Calculations on an atomically thin sheet of Si2Te [Cmcm] (thickness 1 layer) with HSE06 (remark: doubtful) yield a theoretical bandgap of 0.29 eV.

Calculations on GaMn3Pt12 [P4/mmm] with rMS-RPBEl (remark: doubtful: it includes the strain energy of another functional's geometry) yield an E_f of -0.48 eV atom⁻¹.

Calculations on a Sn_Ge center in GeSi7 [P-4m2] (1 in every 4 substituted) with PET-MAD-S 1.6 (machine-learned potential) yield a substitutional energy of 0.65 eV.

Calculations on a Ge_Ga center in GaPt4Si [P4/mmm] (1 in every 4 substituted) with PBEsol yield a substitutional energy of 0.42 eV.

Calculations on a V_Hg⁰ center (site 2 of 3) in CdHgTe2 [Pm] (24-site supercell, all Δμ = 0 relative to the elemental phases) with LAK (remark: doubtful: it includes the strain energy of another functional's geometry) yield a formation enthalpy of 1.10 eV.

Calculations on TaNiTe2 [Pmna] with r2SCAN+D3(BJ) yield a DOS within ~0.4 eV of EF of 0.431 states/eV per atom.

With r2SCAN, we obtain for a Cu_Cr center in Cr2InS4 [I4_1/amd] (1 in every 8 substituted) an a of 7.329 angstrom, a c-axis length of 10.28 angstrom, an average bond length at the dopant site (6 nearest neighbors) of 2.469 angstrom and a relative change in volume per atom of -1.410 %.

With r2SCAN, we obtain for a V_Al⁰ center in Al2CoMn [Fm-3m] (32-atom simulation cell) a DOS within ~0.4 eV of EF of 0.374 states/eV per atom, a spin polarisation near the Fermi level of -11.69 %, a total magnetization of the cell of 33.15 μ_B and a maximum spin magnetic moment on a single atom of 3.646 μ_B.